Calculated properties

## an interstitial O2 molecule in amorphous In-Ga-Zn oxide (In:Ga:Zn = 1:2:1), at a site beside a void where it rests at charge 0 as a triplet O2 molecule, with O bonded to no metal, and O bonded to no metal
HSE06 results
remark: a learned potential made the glass; not checked against measurements, and a related check on crystals missed; one site in one model
effective correlation energy U: 0.36 eV

## bare Mo(110) surface, MoCl5 adsorbed on a full inhibitor layer of pyridine (bound by pyridine → C5H4N* + ½ H2; 4.6 per nm²), less one molecule per cell,, 1.54 nm² supercell, gas pressure 10 Pa
transition-state theory on r²SCAN+rVV10 results
remark: not checked against measurements; the adsorbed precursor is ionized, so this holds only at about one per cell; with estimated vibrations
log10 of the equilibrium fractional coverage by the intact molecule, ignoring reactions (400 °C): 0.0